cubic Sc2PdAg in Fm-3m, neutral Ag vacancy, 32-atom host supercell, chemical potentials taken from the elemental phases by DFT (PBEsol) => defect formation energy 1.1 eV
orthorhombic Cs2RbI3 in Immm by DFT (PBEsol) => static permittivity 6
monoclinic Sc2VC2 in C2/c, (010) facet, 14.5 Å slab by HSE06 hybrid DFT => calculated band gap 0.0 eV
orthorhombic CaPtZn3 in Cmcm by HSE06 hybrid DFT => density of states within about 0.2 eV of the Fermi level 0.292 states/eV per atom